First-principles data

| formula | symmetry | method | formation energy from the elements [eV per atom] |
|---|---|---|---|
| hexagonal SrCuSi | P6_3/mmc, hexagonal | DFT-PBE | -0.35 |